First-principles data

HSE06 gives Na$_2$NiPtO$_4$ [P2/m] a calculated direct band gap of 2.59 eV and a calculated SOC-corrected band gap of 2.63 eV.

HSE06 gives Na$_2$CdF$_4$ [Pbam] a calculated direct band gap of 6.19 eV and a calculated SOC-corrected band gap of 6.09 eV.

r2SCAN+rVV10 predicts that C$_4$H$_8$N$_{12}$O$_6$ [P2$_1$/c] has a calculated direct band gap of 2.19 eV.

r2SCAN+rVV10 gives LiTlBiCl$_5$ [C2/c] a calculated direct band gap of 3.69 eV and a calculated SOC-corrected band gap of 2.70 eV.

HSE06 predicts that LiTiIrSi [F-43m] has a calculated direct band gap of 2.42 eV, a calculated SOC-corrected band gap of 1.78 eV and a calculated spin-orbit-corrected direct band-gap energy of 2.30 eV.

HSE06 predicts that UPb2LiS5 [Cmc21, No. 36] has a calculated direct band gap of 1.65 eV.

r2SCAN+rVV10 gives C$_{10}$H$_9$N$_3$O$_3$ [P$\bar{1}$] a calculated direct band gap of 3.29 eV.

HSE06 gives CaAl$_2$SiO$_6$ [Cc] a calculated direct band gap of 6.74 eV and a calculated SOC-corrected band gap of 6.65 eV.